DFT results

r²SCAN+U predicts that Li5Fe3Si2O10 [C2, No. 5] has a largest atomic moment of 3.91 μB, a magnetisation of 0.34 T and a lead of parallel spins over the best other order of -45.9 meV per magnetic atom. r²SCAN+U predicts that Sr2CrO3 [Immm, No. 71] has a largest atomic moment of 2.78 μB, a magnetisation of 0.00 T and a lead of parallel spins over the best other order of -213 meV per magnetic atom. r2SCAN meta-GGA gives FeCoSi [P3m1, No. 156] a largest atomic moment of 2.88 μB, a magnetisation of 1.09 T, a size of the spin polarisation at Fermi level of 100 % and a lead of parallel spins over the best other order of 563 meV per magnetic atom. r2SCAN meta-GGA predicts that MnCoB [Pbam, No. 55] has a largest atomic moment of 2.98 μB, a magnetisation of 1.67 T, a size of the spin polarisation at Fermi level of 40 % and a lead of parallel spins over the best other order of 49 meV per magnetic atom. GGA-PBE predicts that Cr7Se8 [C2/m, No. 12] has a largest atomic moment of 3.17 μB, a magnetisation of 0.16 T, a size of the spin polarisation at Fermi level of 21 % and a lead of parallel spins over the best other order of -37 meV per magnetic atom. r2SCAN meta-GGA gives NdMnNi3B [P6/mmm] (remark: 4f moments left out; the magnetic order is undecided) a largest atomic moment of 3.67 μB, a magnetisation of 0.62 T, a size of the spin polarisation at Fermi level of 12 % and a lead of parallel spins over the best other order of 1 meV per magnetic atom. r²SCAN+U gives MnBO3 [C2/c, No. 15] a largest atomic moment of 3.42 μB, a magnetisation of 1.02 T and a lead of parallel spins over the best other order of 9 meV per magnetic atom. r2SCAN meta-GGA gives V11Al5 [Pm-3m, No. 221] a largest atomic moment of 1.88 μB, a magnetisation of 0.00 T and a size of the spin polarisation at Fermi level of 0.0 %. r²SCAN+U gives K2MnI4 [I-42m, No. 121] (remark: the magnetic order is undecided) a largest atomic moment of 4.54 μB, a magnetisation of 0.14 T and a lead of parallel spins over the best other order of 0.0 meV per magnetic atom. r2SCAN meta-GGA predicts that Zr5FeSn3 [P63/mcm] has a largest atomic moment of 2.40 μB, a magnetisation of 0.07 T, a size of the spin polarisation at Fermi level of 1 % and a lead of parallel spins over the best other order of 20 meV per magnetic atom. r²SCAN+rVV10 predicts that ordered ZrI0.5Br1.5 [R3, No. 146] (remark: the magnetic order is undecided) has a largest atomic moment of 0.24 μB, a magnetisation of 0.04 T and a lead of parallel spins over the best other order of 0.0 meV per magnetic atom. r²SCAN+rVV10 predicts that PdSiBr7 [P-1, No. 2] (remark: the magnetic order is undecided) has a largest atomic moment of 0.48 μB, a magnetisation of 0.04 T and a lead of parallel spins over the best other order of -0.1 meV per magnetic atom. r2SCAN meta-GGA gives LiMnGa4 [P4_2/mmc, No. 131] a largest atomic moment of 2.67 μB, a magnetisation of 0.00 T, a size of the spin polarisation at Fermi level of 0.0 % and a lead of parallel spins over the best other order of -118 meV per magnetic atom. r2SCAN meta-GGA gives LiV2S4 [C2/m, No. 12] (remark: the magnetic order is undecided) a largest atomic moment of 1.39 μB, a magnetisation of 0.29 T, a size of the spin polarisation at Fermi level of 100 % and a lead of parallel spins over the best other order of 3 meV per magnetic atom. r2SCAN meta-GGA predicts that EuNi4Au [F-43m, No. 216] has a largest atomic moment of 6.55 μB, a magnetisation of 0.62 T and a size of the spin polarisation at Fermi level of 87 %. r2SCAN meta-GGA gives RbV2O5 [Cc] a largest atomic moment of 0.62 μB, a magnetisation of 0.00 T and a lead of parallel spins over the best other order of -8 meV per magnetic atom. When Ba2NiWO6 (Fm-3m) is measured, the ordered moment is 2.3 μB (perovskite, for Ni, neutron diffraction). r²SCAN+U predicts that Ba2NiWO6 [Fm-3m] has a largest atomic moment of 1.73 μB, a magnetisation of 0.00 T and a lead of parallel spins over the best other order of -8 meV per magnetic atom. r2SCAN meta-GGA predicts that Cu3MnFeS4 [I-42m, No. 121] has a largest atomic moment of 3.98 μB, a magnetisation of 0.31 T, a size of the spin polarisation at Fermi level of 2 % and a lead of parallel spins over the best other order of -174 meV per magnetic atom. r²SCAN+U predicts that Tl3FeF6 [P2_1/c, No. 14] has a largest atomic moment of 4.08 μB, a magnetisation of 0.00 T and a lead of parallel spins over the best other order of -2 meV per magnetic atom. r²SCAN+U+rVV10 predicts that AlWCl8 [Cmcm, No. 63] (remark: the magnetic order is undecided) has a largest atomic moment of 0.60 μB, a magnetisation of 0.04 T and a lead of parallel spins over the best other order of 0.0 meV per magnetic atom. r2SCAN meta-GGA gives ScMgFe3Co [R3m, No. 160] a largest atomic moment of 2.63 μB, a magnetisation of 1.08 T, a size of the spin polarisation at Fermi level of 72 % and a lead of parallel spins over the best other order of 85.8 meV per magnetic atom. r²SCAN+U predicts that LiCoFe4O8 [F-43m, No. 216] has a largest atomic moment of 3.92 μB, a magnetisation of 1.27 T, a size of the spin polarisation at Fermi level of 100 % and a lead of parallel spins over the best other order of -85.3 meV per magnetic atom. As measured, FeOF (P42/mnm) has an ordered moment of 4.8 μB (for Fe, 4.2 K). r²SCAN+U predicts that FeOF [P4_2/m, No. 84] has a largest atomic moment of 3.88 μB, a magnetisation of 0.00 T and a lead of parallel spins over the best other order of -213 meV per magnetic atom. r2SCAN meta-GGA predicts that TiMn4BeGa2 [R-3m] (remark: the magnetic order is undecided) has a largest atomic moment of 3.47 μB, a magnetisation of 1.22 T and a size of the spin polarisation at Fermi level of 12 %. r2SCAN meta-GGA gives K2CuMnFeS4 [P4_222, No. 93] a largest atomic moment of 3.93 μB, a magnetisation of 0.00 T and a lead of parallel spins over the best other order of -281 meV per magnetic atom. r2SCAN meta-GGA predicts that Ba2CuO2F2 [I4/mmm, No. 139] has a largest atomic moment of 0.45 μB, a magnetisation of 0.00 T, a size of the spin polarisation at Fermi level of 0.0 % and a lead of parallel spins over the best other order of -25 meV per magnetic atom. r2SCAN meta-GGA predicts that HfFeGe [P-62m] has a largest atomic moment of 2.30 μB, a magnetisation of 0.00 T, a size of the spin polarisation at Fermi level of 0.0 % and a lead of parallel spins over the best other order of -85 meV per magnetic atom. Experiment gives Co2SiO4 (Pnma) an ordered moment of 3.35 μB (single crystal, for Co, Co2 site (4c), neutron diffraction). r²SCAN+U predicts that Co2SiO4 [Fd-3m] has a largest atomic moment of 2.62 μB, a magnetisation of 1.03 T and a lead of parallel spins over the best other order of 0.0 meV per magnetic atom. r²SCAN+U gives VBr3 [P6_3/mcm, No. 193] a largest atomic moment of 1.81 μB, a magnetisation of 0.00 T and a lead of parallel spins over the best other order of -20 meV per magnetic atom. r²SCAN+rVV10 predicts that Cr2CH2 [P-3m1, No. 164] has a largest atomic moment of 1.99 μB, a magnetisation of 0.11 T, a size of the spin polarisation at Fermi level of 11 % and a lead of parallel spins over the best other order of -34.9 meV per magnetic atom. r²SCAN+U gives TlFeO2 [R-3c, No. 167] a largest atomic moment of 3.67 μB, a magnetisation of 0.00 T and a lead of parallel spins over the best other order of -311 meV per magnetic atom. r²SCAN+rVV10 gives TiMn2Pt3Sb3 [Imm2, No. 44] a largest atomic moment of 4.22 μB, a magnetisation of 0.59 T, a size of the spin polarisation at Fermi level of 100 % and a lead of parallel spins over the best other order of 38 meV per magnetic atom.